Simulation summary

compound  symmetry  functional  polycrystalline transverse sound velocity [km/s]  Debye temperature from elastic constants [K]
tetragonal Ni8Ru  I4/mmm  DFT-PBEsol  3.347  503.9